When InCu7O4 (C2/m) (+0.5% uniaxial strain along [001]) is calculated with DFT (PBE), the distance from indium to the furthest atom in its first coordination sphere is 2.545 angstrom and the mean ε_trans is -0.234 %. When ordered In0.6Ga0.4N (Cm) (+0.75% axial strain in the [010] direction) is calculated with DFT (PBEsol), the distance from indium to the furthest atom in its first coordination sphere is 2.176 angstrom and the mean ε_trans is -0.219 %. When ordered In0.75Ga0.25 (Cmmm) (ε_biax = -1.5% in the (100) plane) is calculated with DFT (r2SCAN), the distance from indium to the furthest atom in its first coordination sphere is 3.263 angstrom and the out-of-plane strain ε⊥ for the (100) orientation is 1.333 %. We ran DFT (PBE) on In4Ga2P5As (Pm) (-2% biaxial strain in the (100) plane) and found that its distance from indium to the furthest atom in its first coordination sphere is 2.646 angstrom and its out-of-plane strain ε⊥ for the (100) orientation is 1.937 %. When In2Al2AsSb3 (Pmm2) (-1.6% biaxial strain in the (100) plane) is calculated with DFT (PBEsol), the distance from indium to the furthest atom in its first coordination sphere is 2.781 angstrom and the out-of-plane strain ε⊥ for the (100) orientation is 1.194 %. We ran DFT (PBEsol) on Cu3In5Sn3Sb (Amm2) (+0.8% uniaxial strain along [010]) and found that its distance from indium to the furthest atom in its first coordination sphere is 3.520 angstrom and its mean ε_trans is -0.324 %. We ran DFT (PBEsol) on GaInO3 (C2/m) (at a pressure of 4 GPa) and found that its distance from indium to the furthest atom in its first coordination sphere is 2.359 angstrom and its change in cell volume is -2.561 %. When YSc2In2N5 (Imm2) (+0.5% axial strain in the [100] direction) is calculated with DFT (PBE), the distance from indium to the furthest atom in its first coordination sphere is 2.456 angstrom and the mean ε_trans is -0.112 %.